First-principles data

| compound | space group | theory | harmonic mean of the directional hole effective masses [m_0] | modulus of rigidity (Hill average) [GPa] | Hill-averaged Young's modulus [GPa] | single-crystal elastic constant C11 [GPa] | single-crystal elastic constant C12 [GPa] |
|---|---|---|---|---|---|---|---|
| AlGa4N5 | I-4 | DFT (PBEsol) | 0.432 | 109.1 | 275.1 | 309.4 | 116.0 |